DFT results

| Formula | Case | Functional | Remark | Core-level Al 2p3/2 binding energy (from the Fermi level, calibrated to one measured line) [eV] |
|---|---|---|---|---|
| bare NiAl(110) surface | surface Al atom (bonded to 6 Ni and 4 Al, and to O of the adsorbate; 0.1 Å above the adsorbate-free surface's top heavy atom; one of 2 alike) beside intact adsorbed O3, θ = 1.08 nm⁻² | r2SCAN ΔSCF on r2SCAN+rVV10 geometries | its lab check passed, but had no case like this; its calibration, in a metal, may not carry over; at best metastable, as a reacted form is lower | 72.79 |